Calculated properties

Q: What does ωB97X-D3(BJ) give for the gas-phase protolysis Pt(CH2CHCH2)2 + HCOOH → Pt(CH2CHCH2)(HCOO) + CH3CHCH2?
A: The d(Pt–O) of the new bond in the first product is 2.16 angstrom, the first-product Mayer bond order for the newly created Pt–O bond is 0.79, the partial atomic charge (Hirshfeld) on Pt in product 1 is 0.33 e, the newly formed H–C bond distance in product 2 is 1.10 angstrom and the second-product Mayer bond order for the newly created H–C bond is 0.96.

Task: estimate the ωB97X-D3(BJ) result for the gas-phase protolysis Pt(acac)2 + HCl → Pt(acac)Cl + Hacac (Hacac: acetylacetone (enol), acac: acetylacetonate).
Answer: length of the first reactant's platinum–oxygen bond undergoing reaction 1.99 angstrom, Mayer bond order of the reacting Pt-O bond in the first reactant 1.21, Hirshfeld charge q_Pt in reactant 1 0.34 e, R_H–Cl (reacting bond in reactant 2) 1.28 angstrom and Mayer's bond order for the reacting hydrogen-chlorine bond in the second-listed reactant 0.99